Calculated properties

With r²SCAN, we obtain for Y2ZnIn2 [Amm2] a worst-axis resistivity scaling figure of merit ρ0 × λ of 20.3 ×10⁻¹⁶ Ω m² and a current spin polarisation P of -16 %.
Calculations on CrPt4CuGa2 [P4/mmm] with r²SCAN yield a worst-axis resistivity scaling figure of merit ρ0 × λ of 18.0 ×10⁻¹⁶ Ω m².
With r²SCAN, we obtain for V2MoB4 [Immm] a worst-axis resistivity scaling figure of merit ρ0 × λ of 12.3 ×10⁻¹⁶ Ω m².
With r²SCAN, we obtain for TiNb3V8 [P3m1] a worst-axis resistivity scaling figure of merit ρ0 × λ of 18.5 ×10⁻¹⁶ Ω m².
Calculations on Mg4Ir2SnGe [P-6m2] with r²SCAN yield a worst-axis resistivity scaling figure of merit ρ0 × λ of 56.2 ×10⁻¹⁶ Ω m².
Calculations on Rh2Pt6Zn [C2/m] with r²SCAN yield a worst-axis resistivity scaling figure of merit ρ0 × λ of 12.8 ×10⁻¹⁶ Ω m² and a current spin polarisation P of 14 %.
Calculations on La2Ir3AuGa4 [P-4m2] with r²SCAN yield a worst-axis resistivity scaling figure of merit ρ0 × λ of 30.0 ×10⁻¹⁶ Ω m².
With r²SCAN, we obtain for Mg3Ir [P63/mmc] a worst-axis resistivity scaling figure of merit ρ0 × λ of 16.5 ×10⁻¹⁶ Ω m².
With r²SCAN, we obtain for Ca2Zn5Sn [Cmcm] a worst-axis resistivity scaling figure of merit ρ0 × λ of 22.5 ×10⁻¹⁶ Ω m².
Calculations on Mn6CoIr [Amm2] with r²SCAN yield a worst-axis resistivity scaling figure of merit ρ0 × λ of 38.6 ×10⁻¹⁶ Ω m² and a current spin polarisation P of 33 %.
With r²SCAN, we obtain for Sr2Pd2Ge3 [Cmcm] a worst-axis resistivity scaling figure of merit ρ0 × λ of 58.8 ×10⁻¹⁶ Ω m².
With r²SCAN, we obtain for Ni5Pt [P4/mmm] a worst-axis resistivity scaling figure of merit ρ0 × λ of 7.30 ×10⁻¹⁶ Ω m² and a current spin polarisation P of 27 %.